## elementary step cyclo[CH2CH2CH2CH2CHCH]* → cyclo[CH2CH2CH2CHCHCH]* + H* on the Ru(0001) surface
RPBE//rev-vdW-DF2 results
remark: not checked against measurements
ΔE of reaction with adsorbates at infinite separation: -0.47 eV